| crystal | method | remark | reaction energy (electronic) [eV] | Gibbs free energy change at 200 °C for gaseous reactants and products each at 1 bar [eV] | Gibbs free energy change at 300 °C for gaseous reactants and products each at 1 bar [eV] | Gibbs free energy change at 400 °C for gaseous reactants and products each at 1 bar [eV] |
|---|---|---|---|---|---|---|
| reaction Mo((CH3)3CN)2(N(CH3)2)2(g) + 12 H2O(g) → Mo(s) + 12 CO(g) + 27 H2(g) + 2 N2(g) | r2SCAN+rVV10//rev-vdW-DF2 | this method missed its lab check, putting depositions too far uphill | 28.83 | 5.61 | 2.00 | -1.67 |